{"compound": "silicon diphosphide", "space_group": "P-3m1", "method": "DFT (r2SCAN)", "density ρ [g/cm3]": 3.30, "ΔE vs. competing phases [meV per atom]": 320, "crystal binding energy relative to isolated atoms [eV/atom]": 3.65, "D(EF) [per eV per atom]": 0.39}
{"compound": "potassium fluoride", "space_group": "Pm-3m", "measured": "KF (Fm-3m): cohesive energy = 3.8 eV per atom (from formation heats); KF (NaCl type, Fm-3m): density = 2.48 g/cm³ (293 K)", "method": "DFT (r2SCAN)", "density ρ [g/cm3]": 3.00, "ΔE vs. competing phases [meV per atom]": 57, "crystal binding energy relative to isolated atoms [eV/atom]": 3.74}
{"compound": "SrCaCu4Si4", "space_group": "P4/mmm", "method": "DFT (r2SCAN)", "density ρ [g/cm3]": 4.93, "ΔE vs. competing phases [meV per atom]": 11, "crystal binding energy relative to isolated atoms [eV/atom]": 4.21, "D(EF) [per eV per atom]": 0.29}
{"compound": "BaZn", "space_group": "Pm-3m", "method": "r2SCAN+rVV10", "density ρ [g/cm3]": 5.10, "ΔE vs. competing phases [meV per atom]": 28, "crystal binding energy relative to isolated atoms [eV/atom]": 2.11, "D(EF) [per eV per atom]": 0.71}
{"compound": "AuAsTe", "space_group": "P213", "method": "r2SCAN+rVV10", "density ρ [g/cm3]": 9.34, "crystal binding energy relative to isolated atoms [eV/atom]": 3.10, "D(EF) [per eV per atom]": 0.532}
{"compound": "LiAuBi", "space_group": "F-43m", "method": "DFT (r2SCAN)", "density ρ [g/cm3]": 9.85, "ΔE vs. competing phases [meV per atom]": -31, "crystal binding energy relative to isolated atoms [eV/atom]": 2.82, "D(EF) [per eV per atom]": 0.37}
{"compound": "HgSiF6", "space_group": "R-3m", "method": "DFT (r2SCAN)", "density ρ [g/cm3]": 6.49, "ΔE vs. competing phases [meV per atom]": 53, "crystal binding energy relative to isolated atoms [eV/atom]": 3.99}
{"compound": "HfTiH3", "space_group": "R3m", "method": "DFT (PBEsol)", "density ρ [g/cm3]": 8.27, "D(EF) [per eV per atom]": 0.38}